First-principles data

With r²SCAN, we obtain for VNp3K2O12 (C2/m, no. 12) a site-projected magnetic moment of V of 0.72 μB.
Calculations on CuIrNi4 (C2/m, no. 12) with r²SCAN yield a site-projected magnetic moment of Ir of 0.64 μB and a site-projected magnetic moment of Cu of 0.08 μB.
With r2SCAN+rVV10, we obtain for AmRbSe4 (P4/nbm, no. 125) a site-projected magnetic moment of Am of 6.12 μB and a site-projected magnetic moment of Se of -0.06 μB.
Calculations on CrPO4F (P-1, no. 2) with r2SCAN+U yield a site-projected magnetic moment of F of 0.04 μB.
With r²SCAN, we obtain for CuMnCaC (P4/nmm, no. 129) a site-projected magnetic moment of Mn of 1.90 μB and a site-projected magnetic moment of C of -0.14 μB.
Calculations on IrCo (P-6m2, no. 187) with r²SCAN yield a site-projected magnetic moment of Co of 2.16 μB and a site-projected magnetic moment of Ir of 0.58 μB.
With r²SCAN, we obtain for Al2Co15La2 (R-3m, no. 166) a site-projected magnetic moment of La of -0.24 μB and a site-projected magnetic moment of Al of -0.08 μB.
Calculations on PuBaBr6 (R-3, no. 148) with r2SCAN+rVV10 yield a site-projected magnetic moment of Pu of 4.02 μB and a site-projected magnetic moment of Br of -0.04 μB.
With r²SCAN, we obtain for Mn12Ti (P-4m2, no. 115) a site-projected magnetic moment of Ti of 1.22 μB.
Calculations on Ga2NiCo (Fm-3m, no. 225) with r²SCAN yield a site-projected magnetic moment of Co of 1.18 μB and a site-projected magnetic moment of Ni of 0.31 μB.
With r²SCAN, we obtain for Co3Ge (P63/mmc, no. 194) a site-projected magnetic moment of Co of 1.56 μB and a site-projected magnetic moment of Ge of -0.06 μB.
Calculations on Ag3PuCl6 (R-3) with r2SCAN+U yield a site-projected magnetic moment of Pu of 4.73 μB.
Calculations on ZnNi5Fe6 (Cmmm, no. 65) with r²SCAN yield a site-projected magnetic moment of Zn of -0.07 μB.
Calculations on InCuLa2 (Fm-3m, no. 225) with r²SCAN yield a site-projected magnetic moment of La of 0.06 μB.
With r²SCAN, we obtain for GaIrNiV (I-4m2, no. 119) a site-projected magnetic moment of V of 0.62 μB and a site-projected magnetic moment of Ni of 0.37 μB.
With r²SCAN, we obtain for ZnCo4Zr (F-43m, no. 216) a site-projected magnetic moment of Zr of -0.40 μB, a site-projected magnetic moment of Co of 1.68 μB and a site-projected magnetic moment of Zn of -0.04 μB.
Calculations on IrFeSr4O8 (Cmmm, no. 65) with r2SCAN+U yield a site-projected magnetic moment of Fe of 3.94 μB and a site-projected magnetic moment of Ir of 0.88 μB.
Calculations on URb2Cs3S6 (C2/m, no. 12) with r2SCAN+rVV10 yield a site-projected magnetic moment of U of -0.19 μB.
Calculations on RbKNpBr6 (P-31c) with r2SCAN+U yield a site-projected magnetic moment of Np of 2.99 μB.
With r²SCAN, we obtain for CeLaLi2S4 (P2/m, no. 10) a site-projected magnetic moment of Ce of 0.99 μB.
Calculations on AmLa3O7 (Cmcm, no. 63) with r²SCAN yield a site-projected magnetic moment of Am of 3.96 μB.
With r2SCAN+rVV10, we obtain for K3MnSc3Te8 (R-3m) a site-projected magnetic moment of Mn of 3.94 μB.
With r2SCAN+rVV10, we obtain for CrCuK2S4 (Fddd, no. 70) a site-projected magnetic moment of Cu of -0.09 μB, a site-projected magnetic moment of Cr of 1.19 μB and a site-projected magnetic moment of S of -0.05 μB.
With r²SCAN, we obtain for GaRh5Fe2 (Pbam, no. 55) a site-projected magnetic moment of Fe of 3.42 μB and a site-projected magnetic moment of Ga of -0.04 μB.